r²SCAN on HSE06 geometries gives a defect pair of substitutional silicon on the gallium site and substitutional calcium on the gallium site (Si_Ga–Ca_Ga) in hexagonal gallium nitride (charge +1, spin 1/2, about C1 symmetry, nucleus: Ga with 4 N at 1.92 to 1.96 Å, 1.96 Å from the atom with the most spin) a ⁶⁹Ga quadrupole coupling constant of 18.0 MHz and an integrated spin magnetization in the atom's Voronoi volume of -0.008 electrons.